First-principles data

At the r²SCAN with semicore states level, a Zn atom (bonded to 4 O at 1.97 to 2.00 Å) in amorphous InGaZnO4 (defect-free, quenched sample 2) (remark: such values missed their lab check; a learned potential made the glass; the sign means little, as η is near 1) shows a ⁶⁷Zn C_Q of -9.8 MHz.